Calculated properties

Within r2SCAN+rVV10, the band of the rock of CH2 bonded to two C (mixed with the C-C stretch of CH2 bonded to two C; the 3rd highest in wavenumber of 5 such; one mode per cell) at the reacting site after the step O-H* + Ir(EtCp)(cod) → O-Ir(cod)* + EtCpH (cod = 1,5-cyclooctadiene) on Q³ α-cristobalite SiO2(101) surface (4.9 SiOH nm⁻²) (1.6 nm² cell) (remark: not checked against measurements; the product may have lower forms) is found to have an infrared intensity I⊥ (per cell, field perpendicular to the surface plane) of 2.2 km/mol.